Simulation summary

r²SCAN+rVV10 and r²SCAN run on SnZrSe4 in Imm2, No. 44 finished: mean longitudinal optical phonon energy = 18 meV
r2SCAN run on ordered Ba0.5Sr1.5Sn in Pmc21, No. 26 finished: mean longitudinal optical phonon energy = 14 meV
r2SCAN run on ZnTiN2 (zinc titanium nitride) in P3m1, No. 156 finished: mean longitudinal optical phonon energy = 60 meV
r²SCAN+rVV10 and r²SCAN run on Rb2Te2 in P-62m, No. 189 finished: mean longitudinal optical phonon energy = 12 meV
r2SCAN run on ordered Ba0.5Ca0.5TiO3 in Amm2, No. 38 finished: mean longitudinal optical phonon energy = 79 meV
r2SCAN run on LiNb3O8 (lithium triniobate) in C2/c, No. 15 finished: mean longitudinal optical phonon energy = 87 meV
r2SCAN run on BiInAl2S6 in C2/c finished: mean longitudinal optical phonon energy = 33 meV
r²SCAN+rVV10 and r²SCAN run on GaCuGeTe4 in I-4, No. 82 finished: mean longitudinal optical phonon energy = 20 meV
r2SCAN run on SnTiO4 in I41md, No. 109 finished: mean longitudinal optical phonon energy = 74 meV
r2SCAN run on BeCu2GeS4 in I-42m, No. 121 finished: mean longitudinal optical phonon energy = 50 meV
r2SCAN run on GaTaO4 in I41md finished: mean longitudinal optical phonon energy = 78 meV
r2SCAN run on Ba4RhSbO8 in Cmmm finished: mean longitudinal optical phonon energy = 53 meV
r2SCAN run on GaBe2CuS4 in I-42m, No. 121 finished: mean longitudinal optical phonon energy = 58 meV
r²SCAN+rVV10 and r²SCAN run on Ca2SrSe3 in P-3m1, No. 164 finished: mean longitudinal optical phonon energy = 30 meV
r²SCAN+rVV10 and r²SCAN run on C10H8ClCuN2S in P-1, No. 2 finished: mean longitudinal optical phonon energy = 28 meV
r2SCAN run on ordered Mg0.75Zn0.25O in P-43m, No. 215 finished: mean longitudinal optical phonon energy = 82 meV
r2SCAN run on ScCuS2 in P2/m, No. 10 finished: mean longitudinal optical phonon energy = 40 meV
r2SCAN run on CdZnO2 in Pna21 finished: mean longitudinal optical phonon energy = 60 meV
r²SCAN+rVV10 and r²SCAN run on IrTaSe4 in Cm, No. 8 finished: mean longitudinal optical phonon energy = 19 meV
r2SCAN run on BaCu2SnS4 in P3121 finished: mean longitudinal optical phonon energy = 27 meV
r2SCAN run on ZnCs2H4 in Pnma, No. 62 finished: mean longitudinal optical phonon energy = 46 meV
r2SCAN run on antifluorite diberyllium carbide finished: mean longitudinal optical phonon energy = 118 meV
r2SCAN run on MgAs4 in P41212, No. 92 finished: mean longitudinal optical phonon energy = 23 meV
r²SCAN+rVV10 and r²SCAN run on W3Te2Se4 in P-6m2, No. 187 finished: mean longitudinal optical phonon energy = 27 meV
r²SCAN+rVV10 and r²SCAN run on ReTe2 (rhenium ditelluride) in P-1, No. 2 finished: mean longitudinal optical phonon energy = 22 meV
r2SCAN run on Sc2P3N7 in P-421m finished: mean longitudinal optical phonon energy = 82 meV
r²SCAN+rVV10 and r²SCAN run on ZnCaBaP2 in Cmc21, No. 36 finished: mean longitudinal optical phonon energy = 33 meV
r2SCAN run on GaScO3 in C2/c, No. 15 finished: mean longitudinal optical phonon energy = 78 meV
r2SCAN run on Al11ZnLaO19 in P63mc, No. 186 finished: mean longitudinal optical phonon energy = 76 meV
r2SCAN run on CuYBaSeS2 in Cmcm, No. 63 finished: mean longitudinal optical phonon energy = 27 meV
r2SCAN run on TaN (tantalum mononitride) in I41md, No. 109 finished: mean longitudinal optical phonon energy = 68 meV
r2SCAN run on CdSeO3 (cadmium selenite) in Pnma, No. 62 finished: mean longitudinal optical phonon energy = 44 meV